Calculated properties

Within DFT-r2SCAN, tin at the [1-10] tilt Σ3 (111) symmetric coincidence-site-lattice grain boundary in BCC Mo (most stable site, solute coverage of 1 atom per 0.69 nm²) is found to have a minimum Sn-Mo distance from the solute of 2.85 Å, a net atomic charge of the Sn solute (Bader) of -0.19 e and a Voronoi cell volume of the Sn solute of 19.0 Å^3.

An O atom (bonded to 2 In and 2 Zn at 1.98 to 2.19 Å) in a-In-Zn-O (cation ratio In:Zn = 2:1) (quenched, defect-free, sample ID 2) was studied in HSE06 on r2SCAN geometries (remark: such values missed their lab check; a learned potential made the glass), where its ¹⁷O quadrupolar coupling constant C_Q equals 2.23 MHz.

Within HSE06+rVV10 on r2SCAN+rVV10 geometries, Ag single atom on pristine 1T-phase HfSe$_{2}$ monolayer, free-standing (remark: the same calculation in r2SCAN+rVV10 missed its lab check; may not be converged) is found to have an energy of the transition state for crossing the sheet, with the free atom as zero of 1.25 eV.

IrH(PF$_{3}$)(a) → Ir(PF$_{3}$)(a) + H(a) on IrAl(110)-Al/Ir was studied in harmonic transition-state theory on rev-vdW-DF2 (remark: this method missed its lab check on barriers), where its log10 k$_{f}$(200 °C) in s⁻¹ equals 9.3, its log10 k$_{f}$(300 °C) in s⁻¹ equals 10.0, its log10 k$_{f}$(400 °C) in s⁻¹ equals 10.6 and its log10 of the reverse rate constant in s⁻¹ at 300 °C, per site at unit coverages equals 11.1.

Within r2SCAN+rVV10, polar orthorhombic (Pca21) Hf$_{0.5}$Zr$_{0.5}$O$_{2}$ with Be on 6.25% of the cation sites and compensating vacancies on 3.12% of the O sites (fully relaxed, one Hf$_{15}$Zr$_{15}$Be$_{2}$O$_{62}$ SQS, lowest unconstrained polarization switching pathway found for 32 f.u.) (remark: not checked against measurements; the saddle is unconfirmed; may be too low) is found to have a ferroelectric switching energy barrier of 89.5 meV per formula unit.

The reaction O-SiH2(NEt2)* + NH2 → O-SiH(NEt2)* + NH3 (hydrogen abstraction by a radical; following O-H* + SiH2(NEt2)2 → O-SiH2(NEt2)* + HNEt2; the grafted Si is bonded to one O of the surface) on α-cristobalite SiO$_{2}$(101) surface with 4.9 single silanol groups/nm² (1.63 nm² surface cell) was studied in HSE06-D3(BJ)//r2SCAN+rVV10 with a ωB97M-V cluster correction (remark: not checked against measurements; depends by tenths of an eV on whether the radical is hydrogen-bonded; depends on whether the radical takes a hydrogen bond), where its E(TS) − E(adsorbed reactants) equals 0.25 eV, its relative energy of the TS (separated reactants = 0) equals -0.14 eV, its E$_{a}$,rev (from adsorbed products) equals 1.09 eV and its overall activation energy (maximum energy increase from any state to any later state, including desorption) equals 0.53 eV.

the gas-phase ligand exchange MoCl5 + SiH3N(CH3)2 → Mo(N(CH3)2)Cl4 + SiH3Cl was studied in ωB97M-V//ωB97X-D3(BJ) (remark: not checked against measurements), where its Δ‡H at 298 K (doublet PES, referenced to separated reactants) equals 0.6 kJ mol⁻¹.

Within r2SCAN+rVV10, an N atom (in C6H18N3O3Zr; bonded to 2 C and Zr, and to Zr of the surface; one of 2 alike) of the adsorbed product of the step O-Zr(NMe2)3* + O3 → O-Zr(NMe2)2(NMeCH2-OOOH)* (earlier: Zr(NMe2)4 binds at O-H and loses NMe2 as HNMe2) on OH-terminated m-ZrO$_{2}$(-111) (4.5 bridging OH nm⁻²) (coverage 0.75 × 10¹⁴ cm⁻²) (remark: the product may have lower forms) is found to have a smallest bonded N–C distance of 1.47 Å, a largest bond length d(N–C) of 1.48 Å, a bonded N–Zr distance of 2.20 Å, a N(adsorbate)-Zr(surface) bond distance of 2.45 Å and a height relative to the topmost heavy atom of the surface before adsorption of 1.1 Å.

aqueous-phase OH⁻ attack cleaving the Zr–N linkage of the ZrF$_{3}$-NHZr(OH)$_{3}$ cluster representing an oxidized zirconium nitride surface (hydrolysis in 1 M etchant with 3 extra explicit solvent waters) was studied in PBE0-D3(BJ)/SMD//B3LYP-D4 (remark: this method missed its lab check; the metal has fewer neighbors than in many solids, so may react far more easily than its film; the metal may hold too few waters; ωB97M-V's barriers on metals are below measured ones; forms with a further bridge, which can be much lower, were left out), where its Gibbs free energy barrier at 25 °C (largest rise from the reactants or any preceding minimum) equals 39.1 kJ mol⁻¹ and its per-bond log10 TST rate (rate in s⁻¹) for 1 M etchant at T = 25 °C equals 5.9.

Within r2SCAN+rVV10, the reaction C3H8(g) → CH(CH3)2* + H* (dissociative adsorption; CH(CH3)2 goes to the Ga adatom and H to the N rest atom) at an adatom and the nearest rest atom (bare Ga and bare N) on bare GaN(000-1)-2×2 surface with Ga adatoms (surface cell area 1.05 nm²) is found to have a transition-state Bader charge of the reacting N atom of -1.56 e, a transition-state Bader charge of the reacting Ga atom of 1.50 e, a transition-state Bader charge of the reacting C atom of -0.31 e and a transition-state Bader charge of the reacting H atom of 0.37 e.

gaseous TeMe(SiH3) was studied in PBE0-D3(BJ), where its molecular dipole equals 1.17 D, its orbital energy of the HOMO equals -6.16 eV, its calculated frontier orbital energy gap equals 5.28 eV, its zero-point vibrational energy (ZPVE) equals 161.7 kJ mol⁻¹, its standard entropy S° at 298 K equals 338 J/(mol K) and its harmonic IR peak position of the most intense band equals 881 cm-1.

A $\mathrm{Ir_{Al}}$ center in Al$_{3}$Sc (scandium trialuminide) in Pm-3m, no. 221 was studied in r2SCAN + defect scattering theory (remark: not checked against measurements), where its residual resistivity per atomic percent in the dilute limit equals 22.6 μΩ cm per at.%.

A Zn atom (neighbours O at 1.90, 1.91, 1.97 and 1.98 Å; nearest metal Zn at 2.91 Å) in amorphous InGaZnO$_{4}$ with a low mass density of 4.75 g cm⁻³ (quenched, defect-free, sample ID 4) was studied in LAK ΔSCF on r2SCAN geometries (remark: not checked against measurements; a learned potential made the glass), where its Zn 2p binding energy relative to the average for zinc in the defect-free film equals -0.62 eV.

Within ωB97M-V//PBE0-D3(BJ), the gas-phase reaction WBr5 + SiH4 → WHBr4 + SiH3Br (remark: not checked against measurements; spin-orbit coupling is treated only roughly) is found to have an enthalpy of activation at 298 K (one step, relative to separated reactants) of 54.6 kJ mol⁻¹, a ΔG^‡ at 298 K, 1 bar for one step, referenced to isolated reactants of 97 kJ mol⁻¹, a ΔG^‡ at 500 K, 1 bar for one step, referenced to isolated reactants of 127 kJ mol⁻¹ and a ΔG^‡ at 700 K, 1 bar for one step, referenced to isolated reactants of 156 kJ mol⁻¹.

Within scalar-relativistic Hartree-Fock, a neutral Ti atom interacting with a neutral Hf atom in vacuum (zero of energy at infinitely separated atoms, lowest electronic state obtained) (remark: not checked against measurements; lacks spin-orbit coupling, which matters here) is found to have a pair potential V(r) at r = 1.6 Å of 11.12 eV, a pair potential V(r) at r = 1.8 Å of 5.733 eV and a pair potential V(r) at r = 2 Å of 3.262 eV.

zinc-doped Hf$_{0.5}$Zr$_{0.5}$O$_{2}$, monoclinic P21/c polymorph, 9.38% cation-site substitution, 4.69% of O sites vacant as compensation (zero pressure, one Zr$_{15}$Hf$_{14}$Zn$_{3}$O$_{61}$ SQS) was studied in DFT (LDA), where its orientationally averaged static dielectric constant, clamped cell equals 18.2, its smallest principal static relative permittivity, strain-clamped equals 15.8, its intermediate principal value of the clamped static dielectric tensor equals 19.1 and its ε$_{max}$^S (static, largest principal value) equals 19.7.